Simulation summary

1. YAg5Te4 [Immm]: r²SCAN+rVV10 electrons per atom (filled shells, Ag 4d) 9.9, band centre from the valence band top (filled shells, Ag 4d) -4.62 eV, electrons per atom (filled shells, Y 4d) 1.8, electrons per atom (filled shells, Te 5s) 1.8, band centre from the valence band top (filled shells, Te 5s) -11.85 eV, electrons per atom (filled shells, Te 5p) 4.8